Calculated properties

[DFT-PBE] MnFeNi2 (I-4m2), (100) surface, 5.3 Å film: average nearest-neighbor distance ⟨dNN⟩ = 2.461 Å, extent of the slab's atomic coordinates along the surface normal = 3.699 Å, minimum nearest-neighbour distance = 2.419 Å